Calculated properties

We ran HSE06 on r2SCAN geometries on an O atom (bonded to 3 In and 1 Ga; 3.81 Å from the defect) at an O vacancy (charge +2; the missing O was bonded to 3 In and 1 Zn; nearest metals In at 2.2 Å, In at 2.2 Å, In at 2.4 Å, Zn at 2.9 Å and In at 3.6 Å) in a-InGaZnO (In:Ga:Zn = 2:1:1) (remark: such values missed their lab check; a learned potential made the glass; includes a lasting rearrangement of the glass) and found that its quadrupole coupling C_Q of ¹⁷O is 2.65 MHz.
When an O atom (bonded to 1 In and 3 Zn at 1.98 to 2.22 Å) in a-In-Zn-O (cation ratio In:Zn = 1:5) (defect-free, melt-quenched sample 1) is calculated with LAK on r2SCAN geometries (remark: such values missed their lab check; a learned potential made the glass), the quadrupole coupling C_Q of ¹⁷O is 1.84 MHz.
When an O atom (bonded to 2 In and 1 Zn; to 2 In and 2 Zn without the defect; 2.41 Å from the defect) at an O vacancy holding two H (charge 0; as two H on metals; the missing O was bonded to 1 In and 3 Zn; nearest metals Zn at 1.8 Å, In at 2.1 Å, Zn at 2.1 Å, Zn at 2.6 Å and Zn at 3.5 Å) in a-InGaZnO (In:Ga:Zn = 1:1:2) is calculated with LAK on r2SCAN geometries (remark: such values missed their lab check; a learned potential made the glass), the quadrupole coupling C_Q of ¹⁷O is 3.69 MHz.
When an O atom (bonded to 3 In and 1 Ga; 2.68 Å from the defect) at an O vacancy holding one H (charge -1; as H on metal; the missing O was bonded to 1 In and 3 Ga; nearest metals Ga at 2.0 Å, Ga at 2.2 Å, Ga at 2.5 Å, In at 2.5 Å and In at 2.9 Å) in InGaZnO₄ in the amorphous phase is calculated with HSE06 on r2SCAN geometries (remark: such values missed their lab check; a learned potential made the glass; metals trap two of the electrons, and in HSE06 such forms are almost never as stable as charge +1), the quadrupole coupling C_Q of ¹⁷O is 2.55 MHz.
We ran r2SCAN meta-GGA on an O atom (bonded to 2 In and 1 Ga at 1.86 to 2.24 Å) in a-InGaZnO (In:Ga:Zn = 5:1:3) (defect-free, melt-quenched sample 2) (remark: such values missed their lab check; a learned potential made the glass) and found that its quadrupole coupling C_Q of ¹⁷O is 4.37 MHz and its field-gradient asymmetry η is 0.42.
We ran r2SCAN meta-GGA on an O atom (bonded to 1 In, 1 Ga and 1 Zn; 3.21 Å from the defect) at an O vacancy holding one H (charge -1; as H on metal; the missing O was bonded to 2 Ga and 1 Zn; nearest metals Ga at 1.8 Å, Zn at 1.9 Å, Ga at 2.7 Å, Ga at 3.1 Å and Ga at 3.4 Å) in a-InGaZnO (In:Ga:Zn = 1:1:4) (remark: such values missed their lab check; a learned potential made the glass; it may ionize in a larger cell; metals trap two of the electrons, and in HSE06 such forms are almost never as stable as charge +1) and found that its quadrupole coupling C_Q of ¹⁷O is 5.31 MHz and its field-gradient asymmetry η is 0.05.
We ran LAK on r2SCAN geometries on an O atom (bonded to 1 In and 3 Zn; 3.24 Å from the defect) at interstitial H (charge -1; as a hydroxyl; nearest metals Ga at 2.4 Å, Zn at 2.6 Å, In at 3.0 Å, Ga at 3.1 Å and Zn at 3.3 Å) in a-InGaZnO (In:Ga:Zn = 1:3:2) (remark: such values missed their lab check; a learned potential made the glass; metals trap two of the electrons, and in HSE06 such forms are almost never as stable as charge +1; includes a lasting rearrangement of the glass) and found that its quadrupole coupling C_Q of ¹⁷O is -2.89 MHz.
When an O atom (bonded to 3 In at 2.12 to 2.18 Å) in a-InGaZnO (In:Ga:Zn = 2:1:2) (defect-free, melt-quenched sample 1) is calculated with LAK on r2SCAN geometries (remark: such values missed their lab check; a learned potential made the glass), the quadrupole coupling C_Q of ¹⁷O is 4.68 MHz.
When an O atom (bonded to 3 In and 1 Ga; 3.32 Å from the defect) at an O vacancy (charge +2; the missing O was bonded to 2 In and 1 Ga; nearest metals In at 2.0 Å, In at 2.2 Å, Ga at 2.3 Å, In at 3.6 Å and Zn at 3.8 Å) in amorphous In-Ga-Zn oxide (In:Ga:Zn = 10:1:1) is calculated with HSE06 on r2SCAN geometries (remark: such values missed their lab check; a learned potential made the glass; includes a lasting rearrangement of the glass), the quadrupole coupling C_Q of ¹⁷O is 1.46 MHz.
When an O atom (bonded to 1 In and 3 Ga at 1.90 to 2.29 Å) in a-InGaZnO (In:Ga:Zn = 2:2:1) (defect-free, melt-quenched sample 5) is calculated with HSE06 on r2SCAN geometries (remark: such values missed their lab check; a learned potential made the glass), the quadrupole coupling C_Q of ¹⁷O is -1.58 MHz.
When an O atom (bonded to 1 In, 1 Ga and 2 Zn; 3.25 Å from the defect) at interstitial H (charge +1; as a hydroxyl; nearest metals In at 2.6 Å, Zn at 2.7 Å, In at 2.7 Å, Ga at 2.7 Å and In at 2.8 Å) in amorphous In-Ga-Zn oxide (In:Ga:Zn = 3:1:1) is calculated with HSE06 on r2SCAN geometries (remark: such values missed their lab check; a learned potential made the glass), the quadrupole coupling C_Q of ¹⁷O is -3.66 MHz.
We ran LAK on r2SCAN geometries on an O atom (bonded to 3 In and 1 Zn; 3.76 Å from the defect) at interstitial H (charge -1; as H on metal; nearest metals In at 1.8 Å, Zn at 2.3 Å, Zn at 2.6 Å, Zn at 2.7 Å and In at 3.2 Å) in a-In-Zn-O (cation ratio In:Zn = 1:1) (remark: such values missed their lab check; a learned potential made the glass; usually not the lowest form at this charge) and found that its quadrupole coupling C_Q of ¹⁷O is 3.61 MHz.
We ran HSE06 on r2SCAN geometries on an O atom (neighbours Ga at 1.83 Å (which has 5 O), Ga at 1.90 Å (3 O), Ga at 1.92 Å (5 O); 2.64 Å from the defect) at an O vacancy holding one H (charge -1; as H on metal; the missing O was bonded to 1 In and 2 Ga; nearest metals Ga at 1.4 Å, In at 1.9 Å, Ga at 2.1 Å, In at 3.4 Å and Ga at 3.5 Å) in a-InGaZnO (In:Ga:Zn = 1:4:1) (remark: such values missed their lab check; a learned potential made the glass; metals trap two of the electrons, and in HSE06 such forms are almost never as stable as charge +1) and found that its quadrupole coupling C_Q of ¹⁷O is 5.55 MHz and its field-gradient asymmetry η is 0.31.
When an O atom (bonded to 1 Ga and 2 Zn; 3.10 Å from the defect) at an O vacancy holding one H (charge +1; as H on metal; the missing O was bonded to 2 Ga and 2 Zn; nearest metals Zn at 1.6 Å, Zn at 1.9 Å, Ga at 3.1 Å, Zn at 3.1 Å and Ga at 3.2 Å) in a-Ga-Zn-O (cation ratio Ga:Zn = 1:1) is calculated with LAK on r2SCAN geometries (remark: such values missed their lab check; a learned potential made the glass; includes a lasting rearrangement of the glass), the quadrupole coupling C_Q of ¹⁷O is 3.79 MHz.
When an O atom (bonded to 2 In and 2 Zn; to 3 In and 1 Zn without the defect; 2.17 Å from the defect) at an O vacancy holding one H (charge -1; as H on metal; the missing O was bonded to 3 In and 1 Zn; nearest metals In at 1.7 Å, Zn at 2.0 Å, Zn at 2.2 Å, Zn at 2.7 Å and Zn at 3.0 Å) in a-In-Zn-O (cation ratio In:Zn = 1:3) is calculated with HSE06 on r2SCAN geometries (remark: such values missed their lab check; a learned potential made the glass; it may ionize in a larger cell; metals trap two of the electrons, and in HSE06 such forms are almost never as stable as charge +1), the quadrupole coupling C_Q of ¹⁷O is 3.94 MHz.
When an O atom (bonded to 1 Ga and 3 Zn; 3.78 Å from the defect) at interstitial H (charge -1; as a hydroxyl; nearest metals Zn at 2.2 Å, Ga at 2.3 Å, Zn at 2.5 Å, Zn at 2.6 Å and Zn at 2.7 Å) in a-Ga-Zn-O (cation ratio Ga:Zn = 1:5) is calculated with LAK on r2SCAN geometries (remark: such values missed their lab check; a learned potential made the glass; metals trap two of the electrons, and in HSE06 such forms are almost never as stable as charge +1; includes a lasting rearrangement of the glass), the quadrupole coupling C_Q of ¹⁷O is -1.97 MHz.
We ran LAK on r2SCAN geometries on an O atom (bonded to 1 In and 3 Zn; 3.47 Å from the defect) at interstitial H (charge -1; as H on metal; nearest metals Zn at 1.7 Å, Zn at 1.8 Å, Zn at 2.7 Å, Zn at 3.1 Å and Zn at 3.2 Å) in amorphous In-Ga-Zn oxide (In:Ga:Zn = 5:1:6) (remark: such values missed their lab check; a learned potential made the glass; usually not the lowest form at this charge) and found that its quadrupole coupling C_Q of ¹⁷O is -2.74 MHz.
We ran r2SCAN meta-GGA on an O atom (bonded to 2 Ga and 1 Zn; 2.46 Å from the defect) at an O vacancy holding two H (charge 0; as two H on metals; the missing O was bonded to 3 Ga; nearest metals Ga at 1.6 Å, Ga at 2.2 Å, Ga at 3.1 Å, Zn at 3.2 Å and Ga at 3.3 Å) in a-Ga-Zn-O (cation ratio Ga:Zn = 2:1) (remark: such values missed their lab check; a learned potential made the glass) and found that its quadrupole coupling C_Q of ¹⁷O is -5.44 MHz and its field-gradient asymmetry η is 0.61.
When an O atom (bonded to 1 In and 2 Ga; 2.40 Å from the defect) at an O vacancy holding two H (charge 0; as two H on metals; the missing O was bonded to 2 In, 1 Ga and 1 Zn; nearest metals In at 1.8 Å, Ga at 2.1 Å, Zn at 2.4 Å, In at 2.4 Å and In at 3.4 Å) in a-InGaZnO (In:Ga:Zn = 2:3:1) is calculated with HSE06 on r2SCAN geometries (remark: such values missed their lab check; a learned potential made the glass), the quadrupole coupling C_Q of ¹⁷O is 5.00 MHz.
We ran r2SCAN meta-GGA on an O atom (bonded to 3 In and 1 Zn; 3.21 Å from the defect) at interstitial H (charge +1; as a hydroxyl; nearest metals Zn at 2.3 Å, Ga at 2.4 Å, Zn at 2.7 Å, In at 2.8 Å and Ga at 2.9 Å) in a-InGaZnO (In:Ga:Zn = 3:1:2) (remark: such values missed their lab check; a learned potential made the glass) and found that its quadrupole coupling C_Q of ¹⁷O is 2.08 MHz and its field-gradient asymmetry η is 0.63.
When an O atom (bonded to 1 In and 3 Zn; 2.60 Å from the defect) at interstitial H (charge -1; as H on metal; nearest metals Zn at 1.7 Å, Ga at 1.7 Å, Zn at 2.3 Å, Zn at 2.7 Å and Ga at 3.1 Å) in amorphous In-Ga-Zn oxide (In:Ga:Zn = 4:1:1) is calculated with HSE06 on r2SCAN geometries (remark: such values missed their lab check; a learned potential made the glass; usually not the lowest form at this charge), the quadrupole coupling C_Q of ¹⁷O is 2.25 MHz.
We ran HSE06 on r2SCAN geometries on an O atom (bonded to 1 In and 3 Zn; 3.74 Å from the defect) at interstitial H (charge -1; as a hydroxyl; nearest metals In at 2.5 Å, Zn at 2.7 Å, In at 2.8 Å, In at 2.8 Å and In at 3.1 Å) in a-InGaZnO (In:Ga:Zn = 2:1:3) (remark: such values missed their lab check; a learned potential made the glass; it may ionize in a larger cell; metals trap two of the electrons, and in HSE06 such forms are almost never as stable as charge +1; includes a lasting rearrangement of the glass; the sign means little, as η is near 1) and found that its quadrupole coupling C_Q of ¹⁷O is 2.15 MHz.
When an O atom (bonded to 1 In and 2 Ga; 3.27 Å from the defect) at an O vacancy (charge 0; the missing O was bonded to 1 In, 1 Ga and 1 Zn; nearest metals Ga at 1.5 Å, Zn at 1.6 Å, In at 2.1 Å, In at 3.2 Å and In at 3.4 Å) in amorphous In-Ga-Zn oxide (In:Ga:Zn = 4:2:3) is calculated with LAK on r2SCAN geometries (remark: such values missed their lab check; a learned potential made the glass), the quadrupole coupling C_Q of ¹⁷O is -4.77 MHz.
When an O atom (bonded to 2 In and 1 Ga; 3.17 Å from the defect) at interstitial H (charge -1; as H on metal; nearest metals In at 1.7 Å, In at 2.0 Å, Ga at 3.2 Å, Ga at 3.5 Å and In at 3.5 Å) in a-In-Ga-O (cation ratio In:Ga = 1:1) is calculated with r2SCAN meta-GGA (remark: such values missed their lab check; a learned potential made the glass; usually not the lowest form at this charge; includes a lasting rearrangement of the glass), the quadrupole coupling C_Q of ¹⁷O is 5.17 MHz and the field-gradient asymmetry η is 0.11.
We ran LAK on r2SCAN geometries on an O atom (bonded to 4 Ga; to 3 Ga without the defect; 3.63 Å from the defect) at interstitial H (charge -1; as H on metal; nearest metals Ga at 1.7 Å, Ga at 1.8 Å, Ga at 2.3 Å, Ga at 2.8 Å and In at 3.3 Å) in a-In-Ga-O (cation ratio In:Ga = 1:5) (remark: such values missed their lab check; a learned potential made the glass; usually not the lowest form at this charge) and found that its quadrupole coupling C_Q of ¹⁷O is 1.98 MHz.
When an O atom (bonded to 3 Ga; 2.04 Å from the defect) at interstitial H (charge -1; as a hydroxyl; nearest metals Ga at 2.5 Å, Ga at 2.5 Å, Ga at 2.6 Å, Ga at 2.7 Å and Ga at 2.7 Å) in amorphous Ga2O3 is calculated with HSE06 on r2SCAN geometries (remark: such values missed their lab check; a learned potential made the glass; metals trap two of the electrons, and in HSE06 such forms are almost never as stable as charge +1; includes a lasting rearrangement of the glass), the quadrupole coupling C_Q of ¹⁷O is 5.60 MHz.